With r2SCAN with spin–orbit coupling, we obtain for Ca5(AsO4)3F (space group P-1) a spin-orbit-induced spin splitting in the valence band of 0.00 meV, a spin-splitting parameter α of the valence band of 0.00 eV Å, a SOC-induced conduction-band spin splitting of 0.00 meV and a spin-splitting coefficient αCB of 0.00 eV Å. With r2SCAN with spin–orbit coupling, we obtain for tetragonal silver selenate (space group I-42m) a spin-orbit-induced spin splitting in the valence band of 0.00 meV and a SOC-induced conduction-band spin splitting of 0.00 meV. Calculations on rhombohedral SrB2Se4 (space group R-3) with r2SCAN with spin–orbit coupling yield a spin-orbit-induced spin splitting in the valence band of 0.00 meV, a spin-splitting parameter α of the valence band of 0.00 eV Å, a SOC-induced conduction-band spin splitting of 0.00 meV and a spin-splitting coefficient αCB of 0.00 eV Å. With r2SCAN with spin–orbit coupling, we obtain for monoclinic potassium mercury chloride (KHg5Cl11) (space group C2/m) a spin-orbit-induced spin splitting in the valence band of 0.00 meV, a spin-splitting parameter α of the valence band of 0.00 eV Å, a SOC-induced conduction-band spin splitting of 0.00 meV and a spin-splitting coefficient αCB of 0.00 eV Å. With r2SCAN with spin–orbit coupling, we obtain for rhombohedral sodium thallium tin chloride (Na3Tl3SnCl8) (space group R-3m) a spin-orbit-induced spin splitting in the valence band of 0.00 meV, a spin-splitting parameter α of the valence band of 0.00 eV Å, a SOC-induced conduction-band spin splitting of 0.00 meV and a spin-splitting coefficient αCB of 0.00 eV Å. With r2SCAN with spin–orbit coupling, we obtain for orthorhombic sodium silver bromide (Na4AgBr5) (space group Immm) a spin-orbit-induced spin splitting in the valence band of 0.00 meV, a spin-splitting parameter α of the valence band of 0.00 eV Å, a SOC-induced conduction-band spin splitting of 0.00 meV and a spin-splitting coefficient αCB of 0.00 eV Å. With r2SCAN with spin–orbit coupling, we obtain for LiZrPdTl (space group F-43m) a spin-orbit-induced spin splitting in the valence band of 12 meV, a SOC-induced conduction-band spin splitting of 21 meV and a spin-splitting coefficient αCB of 0.38 eV Å. With r2SCAN with spin–orbit coupling, we obtain for MgScO(BO3) (space group Pmc21) a spin-orbit-induced spin splitting in the valence band of 2 meV and a SOC-induced conduction-band spin splitting of 0.00 meV. Calculations on Sr3InAs3 (space group Pnma) with r2SCAN with spin–orbit coupling yield a spin-orbit-induced spin splitting in the valence band of 0.00 meV, a spin-splitting parameter α of the valence band of 0.00 eV Å, a SOC-induced conduction-band spin splitting of 0.00 meV and a spin-splitting coefficient αCB of 0.00 eV Å. Calculations on orthorhombic Y4N2S3 (space group Pnnm) with r2SCAN with spin–orbit coupling yield a spin-orbit-induced spin splitting in the valence band of 0.00 meV, a spin-splitting parameter α of the valence band of 0.00 eV Å, a SOC-induced conduction-band spin splitting of 0.00 meV and a spin-splitting coefficient αCB of 0.00 eV Å. Calculations on tetragonal francium ytterbium bromide (Fr2YbBr4) (space group I4/mmm) with r2SCAN with spin–orbit coupling yield a spin-orbit-induced spin splitting in the valence band of 0.00 meV, a spin-splitting parameter α of the valence band of 0.00 eV Å, a SOC-induced conduction-band spin splitting of 0.00 meV and a spin-splitting coefficient αCB of 0.00 eV Å. Calculations on monoclinic C2H8CaO6P2 (space group C2/c) with r2SCAN with spin–orbit coupling yield a spin-orbit-induced spin splitting in the valence band of 0.00 meV, a spin-splitting parameter α of the valence band of 0.00 eV Å, a SOC-induced conduction-band spin splitting of 0.00 meV and a spin-splitting coefficient αCB of 0.00 eV Å. Calculations on tetragonal strontium silver indium fluoride (SrAgInF6) (space group P42nm) with r2SCAN with spin–orbit coupling yield a spin-orbit-induced spin splitting in the valence band of 0.00 meV and a SOC-induced conduction-band spin splitting of 0.00 meV. With r2SCAN with spin–orbit coupling, we obtain for Cd4Al6O12Te (space group I-43m) a spin-orbit-induced spin splitting in the valence band of 0.00 meV and a SOC-induced conduction-band spin splitting of 0.00 meV. Calculations on tetragonal lead ruthenium oxide (Pb2RuO5) (space group I4mm) with r2SCAN with spin–orbit coupling yield a spin-orbit-induced spin splitting in the valence band of 65 meV, a spin-splitting parameter α of the valence band of 0.30 eV Å and a SOC-induced conduction-band spin splitting of 73 meV. With r2SCAN with spin–orbit coupling, we obtain for dolomite-type barium titanium borate a spin-orbit-induced spin splitting in the valence band of 0.00 meV, a spin-splitting parameter α of the valence band of 0.00 eV Å, a SOC-induced conduction-band spin splitting of 0.00 meV and a spin-splitting coefficient αCB of 0.00 eV Å. With r2SCAN with spin–orbit coupling, we obtain for monoclinic Cs(NH3)2Cl (space group C2/c) a spin-orbit-induced spin splitting in the valence band of 0.00 meV, a spin-splitting parameter α of the valence band of 0.00 eV Å, a SOC-induced conduction-band spin splitting of 0.00 meV and a spin-splitting coefficient αCB of 0.00 eV Å. With r2SCAN with spin–orbit coupling, we obtain for orthorhombic SrPbGeO4 (space group P212121) a spin-orbit-induced spin splitting in the valence band of 4 meV and a SOC-induced conduction-band spin splitting of 130 meV. Calculations on monoclinic aluminium phosphate (space group P21) with r2SCAN with spin–orbit coupling yield a spin-orbit-induced spin splitting in the valence band of 0.00 meV and a SOC-induced conduction-band spin splitting of 0.00 meV. With r2SCAN with spin–orbit coupling, we obtain for monoclinic NaCa2AtO6 (space group P21/c) a spin-orbit-induced spin splitting in the valence band of 0.00 meV, a spin-splitting parameter α of the valence band of 0.00 eV Å, a SOC-induced conduction-band spin splitting of 0.00 meV and a spin-splitting coefficient αCB of 0.00 eV Å. Calculations on monoclinic C5H12GaN (space group P21/c) with r2SCAN with spin–orbit coupling yield a spin-orbit-induced spin splitting in the valence band of 0.00 meV, a spin-splitting parameter α of the valence band of 0.00 eV Å, a SOC-induced conduction-band spin splitting of 0.00 meV and a spin-splitting coefficient αCB of 0.00 eV Å. With r2SCAN with spin–orbit coupling, we obtain for NaTlBr2 (space group R-3m) a spin-orbit-induced spin splitting in the valence band of 0.00 meV, a spin-splitting parameter α of the valence band of 0.00 eV Å, a SOC-induced conduction-band spin splitting of 0.00 meV and a spin-splitting coefficient αCB of 0.00 eV Å. With r2SCAN with spin–orbit coupling, we obtain for C6H13N3O11P2Zn2 (space group P-1) a spin-orbit-induced spin splitting in the valence band of 0.00 meV, a spin-splitting parameter α of the valence band of 0.00 eV Å, a SOC-induced conduction-band spin splitting of 0.00 meV and a spin-splitting coefficient αCB of 0.00 eV Å. With r2SCAN with spin–orbit coupling, we obtain for tetragonal rubidium nickel hydride (Rb3NiH5) (space group P4/mbm) a spin-orbit-induced spin splitting in the valence band of 0.00 meV, a spin-splitting parameter α of the valence band of 0.00 eV Å, a SOC-induced conduction-band spin splitting of 0.00 meV and a spin-splitting coefficient αCB of 0.00 eV Å.